Computed values

HfZrSe4, 2D sheet | rVV10 | ionization potential (IP): 5.46 eV
Sb2SSeTe, sheet | PBE+D3(BJ) (remark: doubtful) | ionization potential (IP): 4.86 eV
Bi2Se3 (dibismuth triselenide), 2D sheet | revTPSS | ionization potential (IP): 6.06 eV
GeSe (germanium(II) selenide), 2D sheet, +1% in-plane biaxial strain | PBE+D3 (remark: doubtful) | ionization potential (IP): 5.20 eV
CdI2, sheet, +2% biaxial strain in its plane | HSE06@PBE | ionization potential (IP): 6.99 eV
GeSnS2Se2, 2D sheet, -1.2% in-plane biaxial strain | PBE+D3(BJ) | ionization potential (IP): 5.66 eV
PtS2 (platinum disulphide), 2D sheet, at the lattice parameters of PtSe2 | PBEsol | ionization potential (IP): 6.22 eV
InTe (indium(II) telluride), 2D sheet | PBEsol | ionization potential (IP): 5.04 eV